Calculated properties

Crystal & Space group & System & Method & Remark & Result \\
\hline
ordered Ga$_{0.25}$Al$_{0.75}$P & No. 215 & Al-site Ta, alloy with ordered site occupancies & DFT-HSE06 & - & highest stable charge 2 e; lowest stable charge 0.00 e \\
amorphous mixed oxide of indium, gallium and zinc in the atomic proportions 2:1:1 & - & O atom (neighbours In at 2.05 Å (which has 4 O), In at 2.07 Å (5 O), In at 2.12 Å (5 O); 2.22 Å from the defect) at an O vacancy (charge +2; the missing O was bonded to 2 In and 2 Ga; nearest metals In at 2.2 Å, In at 2.5 Å, Ga at 2.5 Å, Ga at 2.6 Å and In at 3.0 Å) & r2SCAN with a full core hole & such values missed their lab check; a learned potential made the glass; includes a lasting rearrangement of the glass & shift of the onset of the O K-edge absorption (relative to the same atom without the defect) 0.32 eV; shift of the centroid of the O K-edge absorption (relative to the same atom without the defect) -0.07 eV \\
gaseous SnMeI2 & - & name: diiodo(methyl)tin & binary-encounter-Bethe (BEB) theory on Hartree-Fock orbitals with an ωB97M-V threshold & this method missed its lab check & peak total electron-impact ionization cross section 17.4 Å² \\
amorphous In-Ga mixed oxide with a molar In-to-Ga ratio of 1:1 & - & Ga atom (bonded to 4 O; 2.95 Å from the defect) at an O vacancy holding two H (charge 0; as two H on metals; the missing O was bonded to 2 In and 1 Ga; nearest metals Ga at 1.7 Å, In at 2.2 Å, In at 2.2 Å, In at 3.6 Å and Ga at 3.7 Å) & DFT-r2SCAN & not checked against measurements; a learned potential made the glass; with the core hole its sign may differ & initial-state Ga 1s binding-energy shift (relative to its element's mean in the defect-free film) 0.26 eV; initial-state Ga 1s binding-energy shift (relative to the same atom without the defect) 0.05 eV \\
amorphous Ga-Zn mixed oxide with a molar Ga-to-Zn ratio of 1:5 & - & O atom (bonded to 3 Zn; 2.91 Å from the defect) at an O vacancy holding one H (charge -1; as H on metal; the missing O was bonded to 4 Zn; nearest metals Zn at 1.6 Å, Zn at 1.8 Å, Zn at 1.8 Å, Zn at 2.5 Å and Zn at 3.4 Å) & DFT-r2SCAN & such values missed their lab check; a learned potential made the glass; metals trap two of the electrons, and in HSE06 such forms are almost never as stable as charge +1 & quadrupole coupling C_Q of ¹⁷O 4.67 MHz; field-gradient asymmetry η 0.42 \\
ordered PbZr$_{0.5}$Ti$_{0.5}$O$_{3}$ & No. 160 & Pb-site Ag, Wyckoff 3a site, 9-fold coordinated by O, mean neighbour distance 2.77 Å & DFT-r2SCAN & - & Bader charge of the Ag atom (defect charge +1) 1.11 e; Bader charge of the Ag atom (defect charge -1) 0.67 e \\
NH$_{3}$-assisted aqueous hydrolysis of the Si-Si bond of SiH$_{2}$-Si on a cage edge, in a ten-atom silicon cluster model capped with H mimicking a (100) face & - & 3 extra explicit H2O, [etchant] = 1 M, direct route, no adduct & ωB97M-V/C-PCM//B3LYP-D4 & this method missed its lab check & Gibbs energy barrier at 25 °C (largest rise from the reactants or any minimum reached first) 79.6 kJ/mol; log10 of the Eyring rate per bond in s⁻¹ (25 °C, 1 mol/L of etchant) -1.2 \\
low-cristobalite SiO$_{2}$(101) surface with 4.9 F per 100 Å² & - & etch step (*O)2SiF2 + HF(g) + NH3(g) → (*O)SiF3 + *OH + NH3(g) (HF breaking the Si-O back bond, with NH3 as the proton's relay; once the site has reacted with 1 HF), A$_{cell}$ = 1.63 nm² & r2SCAN+rVV10 & - & zero-point correction to the co-adsorption energy of both molecules before reaction 0.16 eV; zero-point correction to the reaction energy (from the separated reactants to the separated products) 0.10 eV \\